Simulation summary

| compound | space group | case | theory | remark | result |
|---|---|---|---|---|---|
| cubic ScTiRuFe | F-43m | lattice fixed to that of ScZrRuFe | rSCAN | doubtful | average DOS within approximately ±0.2 eV of the Fermi level 1.061 states/eV per atom; Fermi velocity averaged over the Fermi surface 2.872 10⁵ m/s; spin polarization near E_F -60.65 %; largest single-site spin moment (m_max) 2.395 μ_B |
| tetragonal Pd5Ag | P4/mmm | - | optPBE-vdW | - | average DOS within approximately ±0.2 eV of the Fermi level 1.742 states/eV per atom |
| tetragonal SmBi2O4Br | P4/mmm | - | DFT-PBEsol | - | average DOS within approximately ±0.2 eV of the Fermi level 0.761 states/eV per atom; spin polarization near E_F 99.78 %; largest single-site spin moment (m_max) 4.971 μ_B |
| Zr2V2C3Si | Imm2 | - | DFT-PBEsol | - | average DOS within approximately ±0.2 eV of the Fermi level 0.436 states/eV per atom |
| BaScSn | P4/nmm | - | DFT-HSE06 | - | average DOS within approximately ±0.2 eV of the Fermi level 0.884 states/eV per atom; Hill-averaged shear modulus G_H 17.05 GPa; Hill-averaged Young's modulus 43.86 GPa; elastic stiffness coefficient c11 72.61 GPa; elastic stiffness coefficient c12 9.62 GPa; elastic stiffness coefficient c13 27.33 GPa |
| tetragonal Pt2AuIn | P4/mmm | - | DFT-PBEsol | - | average DOS within approximately ±0.2 eV of the Fermi level 0.178 states/eV per atom; Fermi velocity averaged over the Fermi surface 5.061 10⁵ m/s; Hill-averaged shear modulus G_H 67.07 GPa; Hill-averaged Young's modulus 181.1 GPa; elastic stiffness coefficient c11 269.2 GPa; elastic stiffness coefficient c12 153.1 GPa |
| Ir3CuAl4 | P4/mmm | on the lattice of Co3CuAl4 | optPBE-vdW | - | average DOS within approximately ±0.2 eV of the Fermi level 0.205 states/eV per atom |
| tetragonal Mn2CoZn | P4mm | - | DFT (LDA) | - | average DOS within approximately ±0.2 eV of the Fermi level 1.138 states/eV per atom; Fermi velocity averaged over the Fermi surface 1.529 10⁵ m/s; spin polarization near E_F 17.59 %; largest single-site spin moment (m_max) 3.092 μ_B |
| tetragonal MnFePd | I4mm | - | optB88-vdW | not the ground state | average DOS within approximately ±0.2 eV of the Fermi level 0.892 states/eV per atom; Fermi velocity averaged over the Fermi surface 2.610 10⁵ m/s; spin polarization near E_F -41.20 %; largest single-site spin moment (m_max) 3.403 μ_B |
| Mn3Co | Pm-3m | - | DFT-HSE06 | doubtful: a missing or small moment may come from starting with too little spin, or none | average DOS within approximately ±0.2 eV of the Fermi level 0.627 states/eV per atom |
| trigonal MgTiCu2Ga2 | P-3m1 | lattice fixed to that of MgScCu2Ga2 | LDA+SOC | - | average DOS within approximately ±0.2 eV of the Fermi level 0.352 states/eV per atom |
| tetragonal Zr2CuAs4 | P-4m2 | - | r2SCAN+SOC | - | average DOS within approximately ±0.2 eV of the Fermi level 0.212 states/eV per atom |
| trigonal Y2Pt3AuAl2 | P3m1 | lattice fixed to that of Y2Pt3NiAl2 | DFT-PBEsol | - | average DOS within approximately ±0.2 eV of the Fermi level 0.512 states/eV per atom |
| Rh3Ir | Pm-3m | +3% uniaxial strain along [001], other dimensions held | SCAN | - | average DOS within approximately ±0.2 eV of the Fermi level 1.244 states/eV per atom; Fermi velocity averaged over the Fermi surface 5.072 10⁵ m/s |
| cubic Y2PtAg | Fm-3m | - | mBEEF | - | average DOS within approximately ±0.2 eV of the Fermi level 0.617 states/eV per atom; Fermi velocity averaged over the Fermi surface 5.750 10⁵ m/s |
| tetragonal V3WRu2 | P4/mmm | - | WC | - | average DOS within approximately ±0.2 eV of the Fermi level 0.994 states/eV per atom |
| tetragonal SrAgCuSi2 | I-4m2 | - | DFT-HSE06 | - | average DOS within approximately ±0.2 eV of the Fermi level 0.272 states/eV per atom; Hill-averaged shear modulus G_H 49.30 GPa; Hill-averaged Young's modulus 122.4 GPa; elastic stiffness coefficient c11 140.2 GPa; elastic stiffness coefficient c12 32.19 GPa; elastic stiffness coefficient c13 56.14 GPa |
| monoclinic BaSbAs | P21/m | - | DFT-r2SCAN | doubtful | average DOS within approximately ±0.2 eV of the Fermi level 0.291 states/eV per atom |
| trigonal Hf3NbAl2C2 | P3m1 | - | DFT-r2SCAN | - | average DOS within approximately ±0.2 eV of the Fermi level 0.320 states/eV per atom |
| orthorhombic BaPtInSn2 | Imm2 | - | DFT-r2SCAN | - | average DOS within approximately ±0.2 eV of the Fermi level 0.396 states/eV per atom |
| BaPtZn2Si | I4mm | on the lattice of BaPtZn2Ge | DFT-r2SCAN | - | average DOS within approximately ±0.2 eV of the Fermi level 0.382 states/eV per atom; isotropically averaged Drude plasma energy 4.405 eV; in-plane Drude plasma frequency 3.950 eV; unscreened plasma frequency along c 5.196 eV; orientationally averaged ρλ figure of merit 18.42 10⁻¹⁶ Ω m²; ρ_0λ within the basal plane 19.42 10⁻¹⁶ Ω m² |
| hexagonal TiGaAl | P-6m2 | lattice fixed to that of ScGaAl | DFT-r2SCAN | - | average DOS within approximately ±0.2 eV of the Fermi level 0.651 states/eV per atom; Fermi velocity averaged over the Fermi surface 3.759 10⁵ m/s; isotropically averaged Drude plasma energy 3.920 eV; in-plane Drude plasma frequency 2.843 eV; unscreened plasma frequency along c 5.470 eV; orientationally averaged ρλ figure of merit 13.64 10⁻¹⁶ Ω m² |
| trigonal Mg2ZnTe3 | P-3m1 | - | DFT (LDA) | - | average DOS within approximately ±0.2 eV of the Fermi level 0.268 states/eV per atom |
| BaPdInAl | R3m | - | DFT-PBEsol | - | average DOS within approximately ±0.2 eV of the Fermi level 0.853 states/eV per atom; Fermi velocity averaged over the Fermi surface 3.770 10⁵ m/s; Hill-averaged shear modulus G_H 22.89 GPa; Hill-averaged Young's modulus 59.76 GPa; elastic stiffness coefficient c11 104.7 GPa; elastic stiffness coefficient c12 38.36 GPa |